Calculated properties

triclinic C<sub>8</sub>H<sub>5</sub>IN<sub>4</sub> (space group #2), at 3 GPa by r2SCAN+rVV10 => volume 10.3 Å³/atom